First-principles data

A15 Nb3Sn (space group Pm-3n), +2% biaxial strain in the (001) plane; LDA (VWN); density of states within about 0.2 eV of the Fermi energy: 1.307 states/eV per atom
Y3SiN (space group Pm-3m); LDA; density of states within about 0.2 eV of the Fermi energy: 0.547 states/eV per atom
orthorhombic AlFe3B4 (space group Pmmm, #47); r2SCAN; density of states within about 0.2 eV of the Fermi energy: 0.259 states/eV per atom; DOS spin polarization near EF: -12.64 %; largest atomic spin magnetic moment: 1.532 Bohr magnetons
rhombohedral Ga2Au2HfMg2 (space group R-3m, #166); HSE06; density of states within about 0.2 eV of the Fermi energy: 0.314 states/eV per atom
orthorhombic CrZrTi (space group Imma, #74); r2SCAN; density of states within about 0.2 eV of the Fermi energy: 1.398 states/eV per atom
Ti6NO (space group R-3); PBEsol; density of states within about 0.2 eV of the Fermi energy: 0.608 states/eV per atom; Hill shear modulus: 81.99 GPa; modulus of elasticity (Hill average): 211.1 GPa; C11: 271.7 GPa; C12: 110.1 GPa; C13: 111.8 GPa
SrMoPO2 (space group P4/mmm), at 4 GPa; PBEsol; density of states within about 0.2 eV of the Fermi energy: 0.308 states/eV per atom
orthorhombic C2Si3 (space group Imma, #74), pressure: 4.5 GPa; r2SCAN (remark: doubtful); density of states within about 0.2 eV of the Fermi energy: 0.163 states/eV per atom